compound & symmetry & case & method & remark & highest phonon wavenumber at q = 0 (without LO–TO splitting) [cm^-1] \\
\hline
GaAlN2 & P3m1, #156 & (0001) biaxial strain, ε = +1% & PET-OMat-S (machine-learned potential) & without LO-TO splitting & 677 \\
ZnHfO3 & R3c, #161 & - & SevenNet-0 (machine-learned potential) & without LO-TO splitting & 729 \\
GdScTe2 & R-3m, #166 & - & SevenNet-0 (machine-learned potential) & without LO-TO splitting & 200 \\
KSrCO3F & P-6m2 & +1.5% uniaxial strain along [0001] & PBE+D3(BJ)-ATM & without LO-TO splitting & 1406 \\